First-principles data

SrLaTaVO6 in #7
functional: r2SCAN+U with independent particles and r2SCAN+U's gap, at long wavelengths
long-wavelength birefringence in the independent-particle approximation: 0.028
long-wavelength refractive index (IPA): 2.40

Te5S in #5, temperature: 900, bands: hse06, carriers: electrons, doping: 19
functional: r2SCAN's bands fitted to HSE06's (with spin-orbit coupling)
energy gap Eg of the band structure used, at the HSE06+SOC level: 1.22 eV